First-principles data

We ran WC on hexagonal Sn$_2$GaN (P6$_3$/mmc) and found that its formation energy is 0.18 eV per atom.

We ran LDA on orthorhombic Al$_8$Cu$_2$PtRu (C222) and found that its formation energy is -0.38 eV per atom.

When orthorhombic Ni$_3$Pt$_5$ (Cmm2) is calculated with PBE, the formation energy is -0.05 eV per atom.

When BaCu2As2 (I4/mmm) is calculated with PBE, the formation energy is -0.53 eV per atom.

We ran PBEsol on Ga3As2Sb (C2221) and found that its formation energy is -0.23 eV per atom.

We ran r²SCAN on BaCaMn2O6 (P4/mmm) (remark: not the ground state) and found that its formation energy is -2.49 eV per atom.

We ran PBEsol on monoclinic HfSi$_3$O$_8$ (C2) and found that its formation energy is -2.85 eV per atom.

We ran MACE-MPA-0 (machine-learned potential) on orthorhombic Pb$_2$AsNbO$_6$ (Amm2) (remark: doubtful: it relaxed to a cell whose proportions differ from the given one's by over 8%) and found that its formation energy is -1.78 eV per atom.